V2Sc (110) surface [I4/mmm, #139], 6.7 Å thick film by DFT-r2SCAN → average DOS within approximately ±0.2 eV of the Fermi level 1.441 states/eV per atom
K2Te3 [Pnma], Se substituting for Te (6-fold site), 1 in 24 by DFT (LDA) (remark: doubtful: it includes the strain energy of another functional's geometry) → ΔE_sub 0.0 eV
GaRh5Mg2B2 [P4/mbm, #127] by DFT-r2SCAN → average DOS within approximately ±0.4 eV of the Fermi level 0.265 states/eV per atom
Ag2HgGeSeTe3 [Cm], (010) surface, 4.4 Å film by DFT-r2SCAN → γ_surf 0.3 J/m²
Al5RhLa [P4/mmm, #123], Zn-on-Al substitution (Zn_Al) (3-fold site), on 1 of 20 sublattice sites by mBEEF → average DOS within approximately ±0.4 eV of the Fermi level 0.290 states/eV per atom
CdI2, atomically thin sheet by rev-vdW-DF2 → CBM depth below vacuum 4.1 eV
AlGaSc2N4 [I-4, #82], neutral native N interstitial (N_i), 32-atom supercell, referenced to the pure elements by MACE-MPA-0 (machine-learned potential) → formation enthalpy 1.8 eV
GaCuHf4 (101) surface [P4/mcc, #124], 8.1 Å thick film by BEEF-vdW → theoretical VBM–CBM gap 0.0 eV